DFT results

## interstitial H in non-crystalline In-Si oxide of metal ratio In:Si = 5:1, charge state q = -1, hydroxyl with r(O–In) = 2.20, 2.30, 2.62 Å and r(H···O) = 1.67 Å to the next O
r2SCAN results
remark: a learned potential made the glass; this method's wavenumbers just missed their lab check
calculated harmonic O-H stretch frequency: 3344 cm-1
length of the O–H bond: 0.981 Å
QTAIM charge of H: 0.58 e

## amorphous In-Ga-Zn-O (In:Ga:Zn = 5:1:6), O atom (bonded to 1 In and 2 Zn; 3.99 Å from the defect) at interstitial H (charge +1; as a hydroxyl; nearest metals Zn at 2.2 Å, In at 2.5 Å, Zn at 2.5 Å, In at 2.5 Å and In at 2.6 Å)
LAK on r²SCAN geometries results
remark: such values missed their lab check; a learned potential made the glass
nuclear quadrupole coupling constant C_Q of ¹⁷O: -3.23 MHz